DFT results

crystal & space group & system & functional & remark & result & experiment \\
\hline
CaSb$_2$ & P2$_1$/m & (010) face, 6.4 Å film & DFT-PBE & - & surface energy 0.65 J/m² & - \\
HfGeO4 & Cmmm & In substituting for Ge, 1 in 4 & DFT (LDA) & - & lattice constant a 6.565 Å; lattice constant b 6.608 Å; lattice constant c 3.079 Å; mean distance from the doped site to its 6 nearest neighbours 2.140 Å; change in volume per atom 4.096 % & - \\
InAlPAs & R3m & (11$\bar{2}$0) face, 6.2 Å film & DFT-PBE & - & surface energy 0.61 J/m² & - \\
AlN & - & neutral Al vacancy in a sheet, 32-atom cell & PBE+D3(BJ) & - & ionization energy 5.08 eV & - \\
WReO$_6$ & Pmma & Cl$_{\mathrm{O}}$ (site 5 of 5), 1 in 24 & DFT-r2SCAN & doubtful & density of states within about 0.4 eV of the Fermi level 0.153 states/eV per atom & - \\
Cr3Fe2 & C2/m & - & DFT (LDA) & - & volume 10.6 Å³ per atom & - \\
Ga$_2$AlAs$_2$Sb & Imm2 & (010) face, 10.3 Å film & LAK & - & electron affinity 4.01 eV & - \\
RbKGeF$_6$ & P3m1 & - & DFT-PBE & doubtful & elastic constant C33 2.30 GPa; elastic constant C44 4.76 GPa; Poisson's ratio (Hill average) 0.035; longitudinal speed of sound in a polycrystal 1.998 km/s; transverse speed of sound in a polycrystal 1.387 km/s; elastic Debye temperature 177.0 K & - \\
LiTa2S4 & P-3m1 & - & PBE+D3(BJ) & - & volume 16.5 Å³ per atom & - \\
Pd$_4$Co$_2$Si$_3$ & Amm2 & (010) face, 5.2 Å film & SevenNet-0 (machine-learned potential) & - & surface energy 1.80 J/m² & - \\
HfTa2Nb2C5 & Imm2 & - & PET-MAD-S 1.6 (machine-learned potential) & - & volume 11.4 Å³ per atom & - \\
Ge$_3$Si & P3m1 & (11$\bar{2}$0) face, 5.9 Å film, hydrogen-capped & DFT (LDA) & - & electron affinity 2.79 eV & - \\
Zr$_6$FeTe$_2$ & P31m & Se$_{\mathrm{Te}}$, 1 in 6 & DFT-PBEsol & - & density of states within about 0.4 eV of the Fermi level 0.841 states/eV per atom & - \\
Ga$_5$PAs$_2$Sb$_2$ & R3m & - & DFT-PBEsol & - & shear modulus (Hill average) 36.07 GPa; Young's modulus (Hill average) 90.70 GPa; elastic constant C11 114.1 GPa; elastic constant C12 39.96 GPa; elastic constant C13 31.04 GPa; elastic constant C33 128.2 GPa & - \\
Ag$_3$Sn & Pmmn & (100) face, 7.2 Å film & revPBE & - & density of states within about 0.2 eV of the Fermi level 0.302 states/eV per atom & - \\
BiSb$_3$Se$_3$Te$_3$ & Pm & free-standing 2D crystal, 1 layer & LAK & doubtful: it includes the strain energy of another functional's geometry & formation energy -0.12 eV per atom & - \\
MgV2O6 & C2/m & (010) surface, 5.2 Å film & BLYP & - & electron affinity 4.84 eV & - \\
W$_2$S$_3$Se & P3m1 & I$_{\mathrm{Se}}$, 1 in 4 & DFT-r2SCAN & doubtful: it includes the strain energy of another functional's geometry & substitution energy 2.40 eV & - \\
SnGeS$_2$ & P2$_1$/m & - & DFT (LDA) & doubtful & electron effective mass 0.23 electron masses & - \\
Cu2NiO4 & Imma & - & SevenNet-0 (machine-learned potential) & doubtful: it relaxed to a cell whose proportions differ from the given one's by over 8% & bulk modulus 127 GPa & - \\
rock-salt MgS & Fm$\bar{3}$m & - & DFT-PBEsol & - & mean electronic relative permittivity 5.479; long-wavelength refractive index (mean over directions) 2.341; birefringence (extraordinary less ordinary index) 0.000 & electronic permittivity = 5.11 (rock-salt), refractive index = 2.27 (halite structure, at 589 nm) \\
fluorite-type CoSi$_2$ & Fm$\bar{3}$m & - & vdW-DF-cx & - & density of states within about 0.2 eV of the Fermi level 0.338 states/eV per atom; mean Fermi velocity 7.542 10⁵ m/s & - \\
In$_3$Ga$_2$PAs$_4$ & Cm & neutral V$_{\mathrm{As}}$ (site 2 of 4), 30-atom cell & DFT-PBE & - & mean outward shift of the defect site's first shell of neighbours -0.113 Å; largest shift of a host atom 0.567 Å & - \\
TiSnS$_4$ & P2/m & free-standing 2D crystal, 2 layers & DFT (LDA) & - & work function 6.54 eV & - \\